DFT results

1. indium gallium oxide (amorphous, 1 In per 1 Ga), O atom (bonded to 1 In and 3 Ga; to 1 In and 2 Ga without the defect; 2.99 Å from the defect) at an O vacancy holding two H (charge 0; as two H on metals; the missing O was bonded to 2 In and 1 Ga; nearest metals Ga at 1.7 Å, In at 2.2 Å, In at 2.2 Å, In at 3.6 Å and Ga at 3.7 Å): DFT (r2SCAN) (remark: such values missed their lab check; a learned potential made the glass) oxygen-17 quadrupolar coupling C_Q -2.65 MHz, asymmetry parameter of the nuclear quadrupole interaction 0.63
2. rhombohedral LaAlO3 [R-3c], As on La's site: hybrid DFT (HSE06) q$_{max}$ (stable charge states) 2 e, minimum stable charge state -2 e
3. rutile SnO$_{2}$, Tc atom occupying a Sn lattice site, charge 0, spin 3/2, about D2h symmetry, nucleus: Tc with 6 O at 2.02 to 2.03 Å, part of the defect and with the most spin: r2SCAN on HSE06 geometries (remark: not checked against measurements) C$_{Q}$(⁹⁹Tc) -14.1 MHz
4. p(2×1)-O/Mo(110) (0.5 ML, threefold hollow), C atom (in C11H19O2; bonded to 4 C; one of 2 alike) of reacted 2,2,6,6-tetramethyl-3,5-heptanedione (enol) (split into C11H19O2 (on Mo) and H (on O)), coverage 0.55 per nm²: RPBE ΔSCF on r2SCAN+rVV10 geometries (remark: not checked against measurements; other products may be lower) core-level C 1s binding-energy shift (relative to C bonded to 4 C in gaseous Hthd, a mean over 2 such atoms, after adding the adsorbate-free surface's work function) -0.38 eV
5. zinc-blende GaP [F-43m], Pt on Ga's site, charge -2, spin 1/2, about Cs symmetry, nucleus: Pt with 4 P at 2.32 to 2.33 Å, part of the defect and with the most spin: DD-PBE0 on HSE06 geometries (remark: transition-metal guests' couplings missed their lab check; much of the isotropic part may be the PAW potential's error; the orbital term is left out, and may be large) average of the three principal values of the ¹⁹⁵Pt hyperfine tensor -144 MHz
6. an adlayer of dmap on Ni/Si-terminated NiSi(010) (axes b < a < c), 1.16 nm² cell, dmap: 1-dimethylamino-2-propoxide: r2SCAN+rVV10//rev-vdW-DF2 (remark: not checked against measurements; a wider cell binds a lone adsorbate more strongly) integral formation energy per adsorbate at 0.9 nm⁻² coverage, vs. CH$_{4}$(g), H$_{2}$O(g), NH$_{3}$(g) and H$_{2}$(g) 2.52 eV
7. zinc-blende Si$_{0.5}$Ge$_{0.5}$ [F$\bar{4}$3m, cubic], complex formed by a B atom occupying a Ge lattice site and a P atom occupying a Si lattice site, an ordered alloy, charge 0, C3v symmetry, local vibrational mode: the highest of 5, 2-fold degenerate: DFT (r2SCAN) harmonic wavenumber 582 1/cm, ω$_{harm}$ (64-site cell, 1 k-point) 593 1/cm, harmonic LVM frequency for ¹⁰B instead of ¹¹B at the defect B site 605 1/cm
8. H interstitial in amorphous In-Ga-Zn-O (In:Ga:Zn = 4:1:1): DD-PBE0 (remark: a learned potential made the glass; the activation energy is too high, to judge by measurements) sample-to-sample standard deviation of the long-range migration barrier out of the deepest site, charge state +1 0.27 eV
9. 2H-AlN, complex formed by a Ge atom occupying an Al lattice site and a Mg atom occupying an Al lattice site, charge 0: DFT (r2SCAN) q$_{Bader}$(N) for one atom 3.3 Å from the defect center -2.16 e, q$_{Bader}$(N) averaged over 2 atoms 3.4 Å from the defect center -2.40 e, q$_{Bader}$(Al) averaged over 2 atoms 3.4 Å from the defect center 2.41 e, q$_{Bader}$(Al) averaged over 3 atoms 4.1 Å from the defect center 2.41 e, q$_{Bader}$(Al) for one atom 4.7 Å from the defect center 2.41 e
10. wurtzite AlN(0001) film sandwiched between Ti-terminated TiN(111) electrodes under short-circuit conditions, 8 cation planes thick, rock-salt TiN strained to fit the film, abrupt single-domain model, with 1/3 N added for each outermost cation at its top interface, polarized toward the top interface: LDA on r2SCAN+rVV10 geometries (remark: the same calculation in HSE06 missed its lab check) Schottky barrier for electrons Φ$_{Bn}$ (P away from the contact) 1.93 eV, electron SBH at the interface on the head side of the polarization vector 2.71 eV, hole SBH at the interface on the tail side of the polarization vector 2.42 eV, p-type SBH (polarization into the interface) 1.64 eV
11. wurtzite ZnO(10$\bar{1}$0) fluorinated to 11.9 F/nm², surface F atom (bonded to Zn, and to Hf of the adsorbate; 0.3 Å below the adsorbate-free surface's top heavy atom) beside intact adsorbed HfCl4, coverage 0.75 per nm²: r2SCAN ΔSCF on r2SCAN+rVV10 geometries (remark: its lab check passed, but had no case like this; the surface is metastable, as it has a lower form; at best metastable, as a reacted form is lower; a bond of the surface opens) F 1s binding energy (referenced to the vacuum level of the adsorbate-free surface, calibrated to one measured line) 692.10 eV
12. rutile TiO$_{2}$ [P4$_{2}$/mnm, tetragonal], complex formed by an Al atom occupying a Ti lattice site and a Ga atom occupying a Ti lattice site, charge -1, spin 1/2, about C1 symmetry, nucleus: O with 1 Al at 1.96 Å, 1 Ga at 2.06 Å and 1 Ti at 2.19 Å, with the most spin: hybrid DFT (HSE06) (remark: this charge is never the stable one) PAW-sphere p spin population of the atom 0.711 electrons